DFT results

Formula & Symmetry & Method & Volume [Å³ per atom] \\
\hline
KH$_4$ClF$_4$ & C2, #5 & r2SCAN+rVV10 & 12.4 \\